First-principles data

Crystal & Case & Theory & Remark & Energy of the S = 5 state relative to the broken-symmetry S = 0 state [kJ/mol] & Energy of the S = 4 state relative to the broken-symmetry S = 0 state [kJ/mol] & Energy of the S = 3 state relative to the broken-symmetry S = 0 state [kJ/mol] & Energy of the S = 2 state relative to the broken-symmetry S = 0 state [kJ/mol] & Energy of the S = 1 state relative to the broken-symmetry S = 0 state [kJ/mol] & Energy of the S = 0 state relative to the broken-symmetry S = 0 state [kJ/mol] \\
\hline
gaseous Mn2(C7H12N3)2(C5H5)2 (C7H12N3 has SMILES C1CN=C2[N-]CCCN2C1) & of the crystal in space group P-1, Z = 1 (primitive cell) & r²SCAN on an unrelaxed geometry taken from a crystal & the crystal's bond lengths may be wrong, to judge by measurements & 7.0 & 153 & 183 & 329 & 364 & 572 \\